Calculations on interstitial hydrogen near the interface of a HfO$_2$ layer on Ga-terminated GaAs(001) (0.1 Å into the amorphous HfO2 from interface 2, the lower cation-terminated (001) face of GaAs against HfO2, bonded to 1 O at charge +1, bonded to 1 Ga + 1 Hf at charge -1) with HISS (remark: one site in one model; a metastable level in HSE06; the H stays a proton, with its electrons on the stack's own atoms; the same calculation in HSE06 missed its lab check) yield a transition level above valence band of GaAs (0/-1) of 0.75 eV.
Calculations on the oxygen vacancy with 2 added hydrogen atoms near the interface of Al$_2$O$_3$ on As-terminated GaAs(001) (in amorphous Al$_2$O$_3$, 1.8 Å from interface 1, where the upper (001) face of GaAs, terminated by As, meets Al$_2$O$_3$) with HSE06 hybrid DFT (remark: one site in one model; a metastable level; the passivant doesn't stay bonded at the defect; its depth differs with its charge; this method missed its lab check) yield a transition level above valence band of GaAs (+2/+1) of 0.54 eV.